Q: What does DFT (r2SCAN) give for FeNi5Al2 in P4/mmm?
A: The density is 7.46 g/cm³, the energy above competing phases is 35 meV/atom, the cohesive energy is 4.77 eV/atom and the states at Fermi level is 0.44 per eV per atom.

Experiment gives CuWO4 (P-1) a density of 7.5 g/cm³ (298 K).
Q: What does r²SCAN+U give for triclinic cupric tungstate in P-1, No. 2?
A: The density is 7.73 g/cm³ and the energy above competing phases is -7 meV/atom.

Task: estimate the DFT (r2SCAN) result for Pb16Ti15TcO48 in I4mm, No. 107.
Answer: density 7.81 g/cm³, energy above competing phases 6 meV/atom, cohesive energy 5.70 eV/atom and states at Fermi level 0.00 per eV per atom

Experimentally, MnP (Pnma) has a density of 5.71 g/cm³.
Q: What does DFT (r2SCAN) give for orthorhombic manganese monophosphide in Pnma, No. 62?
A: The density is 5.78 g/cm³, the cohesive energy is 3.87 eV/atom and the states at Fermi level is 0.469 per eV per atom.

Task: estimate the DFT (r2SCAN) result for YCuAs2 in P4/nmm, No. 129.
Answer: density 6.70 g/cm³, energy above competing phases -22 meV/atom, cohesive energy 4.37 eV/atom and states at Fermi level 0.21 per eV per atom

Q: What does r²SCAN+U give for Cr8TiMo7F48 in R-3, No. 148?
A: The density is 4.14 g/cm³ and the energy above competing phases is 1 meV/atom.

Task: estimate the DFT (r2SCAN) result for Ra3Ir2O9 in R-3c, No. 167.
Answer: density 9.22 g/cm³, energy above competing phases -50 meV/atom and cohesive energy 5.01 eV/atom

Task: estimate the DFT (PBEsol) result for Zr5C3N2 in R-3m, No. 166.
Answer: density 6.98 g/cm³, energy above competing phases 9 meV/atom and states at Fermi level 0.22 per eV per atom

Task: estimate the r²SCAN+rVV10 result for Sc3TaN4 in Cmmm, No. 65.
Answer: density 7.05 g/cm³, energy above competing phases 35 meV/atom, cohesive energy 7.10 eV/atom and states at Fermi level 0.21 per eV per atom

Q: What does DFT (r2SCAN) give for Mn2Fe3Al4 in I4/mmm?
A: The density is 5.37 g/cm³, the energy above competing phases is 65 meV/atom, the cohesive energy is 4.08 eV/atom and the states at Fermi level is 0.53 per eV per atom.

Q: What does DFT (r2SCAN) give for Ti4Fe2As3 in Amm2, No. 38?
A: The density is 6.65 g/cm³, the energy above competing phases is 47 meV/atom, the cohesive energy is 4.83 eV/atom and the states at Fermi level is 0.43 per eV per atom.

Task: estimate the DFT (r2SCAN) result for Hf4ZrC4 in P-1, No. 2.
Answer: density 11.24 g/cm³, energy above competing phases 10 meV/atom, cohesive energy 7.84 eV/atom and states at Fermi level 0.26 per eV per atom